First-principles data

According to r2SCAN+SOC, the (101) face of ZnW$_4$Ta$_5$ (P4/mmm, tetragonal) (9.5 Å thin film) has a mean density of states in a window of roughly ±0.2 eV centred on E$_F$ of 0.638 states/eV per atom. According to PBEsol, the (001) surface of RuNiAl (Cmcm) (9.4 Å film) has a mean density of states in a window of roughly ±0.2 eV centred on E$_F$ of 1.060 states/eV per atom. At the PBEsol level, the (110) face of FeHfScMg (P4mm, tetragonal) (10.8 Å thin film) shows a mean density of states in a window of roughly ±0.2 eV centred on E$_F$ of 0.742 states/eV per atom. According to HSE06, the (100) face of SnTiZr (P4/nmm, tetragonal) (9.9 Å thin film) has a mean density of states in a window of roughly ±0.2 eV centred on E$_F$ of 0.797 states/eV per atom. According to HISS, VW2GeSi5 (Fmm2) has a mean density of states in a window of roughly ±0.2 eV centred on E$_F$ of 0.249 states/eV per atom. According to PBEsol, the (100) face of Ir$_2$PuSi$_2$ (P4/nmm, tetragonal) (6.1 Å thin film) (remark: not the ground state) has a mean density of states in a window of roughly ±0.2 eV centred on E$_F$ of 2.216 states/eV per atom, a spin polarisation of the electronic states near the Fermi level of 79.17 % and a largest local spin magnetic moment μ$_{spin}$ of 5.079 μ_B. According to PBEsol, the (11-20) surface of Ti4CuGaN2 (P-6m2) (4.4 Å film) has a mean density of states in a window of roughly ±0.2 eV centred on E$_F$ of 0.847 states/eV per atom. According to r2SCAN, the (100) surface of BaAu3Ge (I4mm) (9.5 Å film) has a mean density of states in a window of roughly ±0.2 eV centred on E$_F$ of 0.461 states/eV per atom. At the PBEsol level, the (110) face of Al$_3$Ti$_2$ (P4/m, tetragonal) (17.7 Å thin film) shows a mean density of states in a window of roughly ±0.2 eV centred on E$_F$ of 0.794 states/eV per atom. According to HSE06, the (100) face of RuNiCaGe$_2$ (I$\bar{4}$m2, tetragonal) (6.0 Å thin film) has a mean density of states in a window of roughly ±0.2 eV centred on E$_F$ of 0.389 states/eV per atom. At the LDA level, a (001)-oriented film of BiNiSe (ca. 9 Å thick) shows a mean density of states in a window of roughly ±0.2 eV centred on E$_F$ of 0.513 states/eV per atom. According to rev-vdW-DF2, the (11$\bar{2}$0) face of ZrHfCTe (P$\bar{3}$m1, trigonal) (3.5 Å thin film) has a mean density of states in a window of roughly ±0.2 eV centred on E$_F$ of 0.824 states/eV per atom. According to PBEsol, a (10$\bar{1}$0)-oriented film of NiGe (thickness ~10 Å, Ru replacing the outermost Ni atoms) has a mean density of states in a window of roughly ±0.2 eV centred on E$_F$ of 0.694 states/eV per atom. At the r2SCAN level, BaRh2Zn (R-3m) shows a mean density of states in a window of roughly ±0.2 eV centred on E$_F$ of 0.590 states/eV per atom and an average v$_F$ of 2.499 10⁵ m/s. According to r2SCAN+D3(BJ)-ATM, the (11$\bar{2}$0) face of MgCa$_5$ (P$\bar{6}$m2, hexagonal) (5.7 Å thin film) has a mean density of states in a window of roughly ±0.2 eV centred on E$_F$ of 1.346 states/eV per atom. According to MS-PBEl, the (110) face of Al$_3$Co$_2$Nb (P4/mmm, tetragonal) (6.0 Å thin film) has a mean density of states in a window of roughly ±0.2 eV centred on E$_F$ of 0.884 states/eV per atom.